DFT results

At the DFT (PBEsol) level, SrBaNaO6At (space group #216) shows a ρ_calc of 6.267 g/cc, a mean nearest-neighbor separation of 2.198 Å, a unit-cell edge length a of 8.373 Å, a mean separation ⟨d⟩ between barium and its 12 closest neighbors of 2.963 Å and a mean separation ⟨d⟩ between strontium and its 12 closest neighbors of 2.963 Å. According to hybrid DFT (HSE06), HgZnMg6Se6Te2 (space group #8) has a ρ_calc of 4.242 g/cc, a mean nearest-neighbor separation of 2.573 Å, a unit-cell edge length a of 13.94 Å, a b-axis length of 8.630 Å, a lattice parameter c of 10.18 Å and a ∠(a, c) of the conventional cell of 133.1 degrees. According to hybrid DFT (HSE06), MgZn5STe5 (space group Pm) has a ρ_calc of 5.051 g/cc, a mean nearest-neighbor separation of 2.570 Å, a unit-cell edge length a of 7.453 Å, a b-axis length of 4.290 Å, a lattice parameter c of 10.50 Å and a ∠(a, c) of the conventional cell of 90.27 degrees. According to rVV10, SnGe2ZnO4 (space group #6) has a ρ_calc of 4.778 g/cc, a mean nearest-neighbor separation of 1.959 Å, a unit-cell edge length a of 4.552 Å, a b-axis length of 3.245 Å, a lattice parameter c of 9.416 Å and a ∠(a, c) of the conventional cell of 100.6 degrees.